Simulation summary

Formula & Space group & System & lab value & Method & Remark & Mean electron effective mass [m_e] \\
\hline
K$_{3}$SiH$_{7}$ & P4/mbm & - & - & GGA-PBEsol & doubtful & 1.16 \\
ordered Cs$_{0.5}$K$_{0.5}$Te$_{0.5}$Se$_{0.5}$ & P3m1 & - & - & r²SCAN & - & 0.37 \\
C$_{14}$H$_{14}$N$_{4}$O$_{6}$ & P$\bar{1}$ & +1.2% uniaxial strain parallel to [010] & - & r²SCAN+D3(BJ) & - & 4.44 \\
Ba3PbO5 & P-43m & - & - & GGA-PBEsol & - & 0.40 \\
SnZnSe2 & P3m1 & - & - & rev-vdW-DF2 & doubtful: the gap is so narrow that the bands may be inverted & 0.07 \\
sodium hexafluorotantalate & P4$_{2}$/mcm & sheared by +6.75% between the [001] and [110] axes & - & r²SCAN & doubtful & 6.63 \\
AlSc$_{3}$O$_{6}$ & R3 & - & - & SCAN & doubtful & 2.38 \\
Na2SeS & P63mc & +1.6% biaxial strain in the (10-10) plane & - & GGA-PBEsol & - & 0.32 \\
SnGaO$_{3}$ & P$\bar{3}$1m & fixed AlSnO$_{3}$ cell & - & r²SCAN+D3(BJ) & - & 0.30 \\
Zn$_{4}$Mg$_{2}$S$_{5}$Te & P3 & - & - & r²SCAN & - & 0.20 \\
GaB$_{2}$NP$_{2}$ & P3m1 & - & - & MS2 & - & 0.25 \\
ordered AlAs$_{0.75}$Sb$_{0.25}$ & R3m & uniaxial strain ∥ [0001]: +2%, transverse dimensions constant & - & N12 & doubtful & 0.33 \\
silicon dioxide & C2/m & - & SiO2 (amorphous): electron mass 0.5 m_e (film, tunnelling effective mass, thermally grown thin oxide, Fowler-Nordheim tunnelling) & PBEsol+D3(BJ) & - & 0.43 \\
BaPbMo2O8 & I-4 & - & - & revTPSS & - & 1.25 \\
Cu$_{2}$BeGeS$_{4}$ & Aem2 & - & - & GGA-PBEsol & - & 0.27 \\
NaSrRhF6 & P312, trigonal & +1.6% biaxial strain in the (0001) plane & - & HSE & doubtful & 4.26 \\